compound & method & energy from the start [eV] \\
\hline
InP: InP with 1 Be, 1 Mg and 2 H added, and 2 In removed, structure 6923d9 & PBEsol & 0.22 \\